initially bare Si(111), with adatoms and rest atoms (2×2), after adsorbing 10.4 H per nm², removal of one surface atom as SiH3(g), 1.53 nm² cell by RPBE//r²SCAN+rVV10 (remark: not checked against measurements; a rebuilt layer, which a real surface needn't reach; an upper bound) -> E_rem, lowest value among the sites found, any ligands sourced from the surface 2.62 eV
initially clean, siloxane-capped alpha-quartz SiO₂(0001) after adsorption of 7.0 × 10¹⁴ HBr molecules/cm², removal of one surface atom as H2O(g), 1.44 nm^2 surface supercell by r²SCAN+rVV10 (remark: not checked against measurements; a rebuilt layer, which a real surface needn't reach; an upper bound) -> E_rem, lowest value among the sites found, any ligands sourced from the surface 0.69 eV
O/Cu(100) with 23.7 O atoms nm⁻² adsorbed on the originally clean surface, removal of one surface atom as Cu(g), 1.01 nm^2 surface supercell by RPBE//r²SCAN+rVV10 (remark: not checked against measurements; a rebuilt layer, which a real surface needn't reach; an upper bound; its electronic state is in doubt; r2SCAN+rVV10's magnetism here may be an artefact) -> E_rem, lowest value among the sites found, any ligands sourced from the surface 3.16 eV
initially bare Si0.5Ge0.5(100), with buckled dimers (p(2×2)), after adsorbing 6.5 F per nm², removal of one surface atom as GeF4(g), 1.23 nm^2 surface supercell by HSE06//r²SCAN+rVV10 (remark: not checked against measurements; a rebuilt layer, which a real surface needn't reach; an upper bound; one random arrangement of the alloy) -> E_rem, lowest value among the sites found, any ligands sourced from the surface 5.82 eV